First-principles data

Ti2Ni (I4/mmm) | DFT-HSE06 | formation energy: -0.3 eV/atom; vs observed: Ti2Ni (Fd-3m): formation enthalpy -80.4 kJ/mol, or -0.27776 eV/atom (298 K)
NbW2Al (P4/mmm) | DFT-PBEsol | density of states within about 0.4 eV of the Fermi level: 0.749 states/eV per atom | shear modulus (Hill average): 76.27 GPa | Young's modulus (Hill average): 205.7 GPa | elastic constant C11: 357.3 GPa | elastic constant C12: 129.1 GPa | elastic constant C13: 204.2 GPa
TiV2MoN2 (Imm2) | PET-OMAD-S (machine-learned potential) | volume: 11 Å³/atom
Hf2Ga (I4/mcm) | DFT-PBEsol | density of states within about 0.4 eV of the Fermi level: 1.024 states/eV per atom
TaPdPtNi (P4/nmm), 1 + 1 superlattice | WC | density of states within about 0.4 eV of the Fermi level: 0.480 states/eV per atom
Rb2Pt3Se2S2 (Cmmm), m/n superlattice, m = 2, n = 2 | PET-OMat-S (machine-learned potential) | formation energy: -0.7 eV/atom
SrMgO4 (C2) | DFT-PBEsol | volume: 12 Å³/atom
Li2SiS3 (Cc) | DFT-PBEsol | formation energy: -1.1 eV/atom